First-principles data

MeNH2 adsorbed on bare monoclinic HfO2(-111), adsorbed as the whole molecule, 0.76 per square nanometre
functional: r²SCAN+rVV10
shortest N_ads–Hf_surf bond distance: 2.34 Å
shortest hydrogen bond donated by the adsorbate's N-H group, H···O distance: 1.96 Å
largest-magnitude change in N-H bond length on adsorption (signed): 0.022 Å
largest-magnitude change in C-N bond length on adsorption (signed): 0.013 Å
largest-magnitude change in C-H bond length on adsorption (signed): -0.008 Å